DFT results

Within r2SCAN+rVV10, the reaction Ru(tmm)(CO)3 → Ru(tmm)(CO)3* (between the inhibitors; Ru(tmm)(CO)3 = tricarbonyl(trimethylenemethane)ruthenium) at a full inhibitor layer of trimethylamine (bound by NMe3 → C3H8N* + ½ H2; 3.2 per nm²), less one molecule per cell, on bare Ru(0001) slab (1.57 nm² supercell) (remark: not checked against measurements; other bonds change too) is found to have a reaction energy with the products still adsorbed, referenced to the separated reactants of -3.43 eV.